Simulation summary

Calculations on nitrosyl fluoride (P2_12_12_1, #19) (at 1.5 GPa) with DD-r²SCANH (remark: doubtful: the cells may differ in a second way, such as a distortion that only some of them made, so their differences needn't come from the stated change) yield a calculated smallest valence-to-conduction band gap at the same k-point of 6.130 eV. Calculations on C8PbSi7 (P-4m2, #115) with GFN1-xTB (tight binding) (remark: doubtful) yield a hole conductivity effective mass (directional harmonic mean) of 1.195 m_0.